DFT results

r²SCAN predicts that CsGaAsH (space group P3m1) has a mean electron effective mass of 0.10 electron masses.
HSE gives BaMgAu (space group P6̄m2, no. 187) a formation energy of -0.5 eV per atom.